FeB-type HfSi, (100) slab, thickness t = 13.8 Å
functional: PBEsol
electronic DOS in a window of about ±0.2 eV centered on the Fermi energy: 0.472 states/eV per atom

Ta2WSi6 [C222], (001) surface, 6.5 Å film
functional: r²SCAN
electronic DOS in a window of about ±0.2 eV centered on the Fermi energy: 0.725 states/eV per atom

PtTaHfSe$_{6}$ [Cm]
functional: r²SCAN+rVV10
remark: doubtful
electronic DOS in a window of about ±0.2 eV centered on the Fermi energy: 0.399 states/eV per atom

ZrTiSi4 [F222], (110) surface, 8.5 Å film
functional: PBEsol
electronic DOS in a window of about ±0.2 eV centered on the Fermi energy: 0.627 states/eV per atom

NiAs-type PtSn [P63/mmc], (11-20) surface, 8.2 Å film
functional: LDA
electronic DOS in a window of about ±0.2 eV centered on the Fermi energy: 0.605 states/eV per atom

Janus PtSSe [P3m1]
functional: optB88-vdW
remark: doubtful: it relaxed to a cell whose proportions differ from the given one's by over 8%
electronic DOS in a window of about ±0.2 eV centered on the Fermi energy: 0.081 states/eV per atom

PbAgLi$_{2}$ [F-43m], (110) slab, thickness t = 4.7 Å
functional: LDA
electronic DOS in a window of about ±0.2 eV centered on the Fermi energy: 0.448 states/eV per atom

Mg$_{2}$Li$_{3}$ [C2/m], (110) slab, thickness t = 9.1 Å
functional: PBE
remark: doubtful
electronic DOS in a window of about ±0.2 eV centered on the Fermi energy: 0.553 states/eV per atom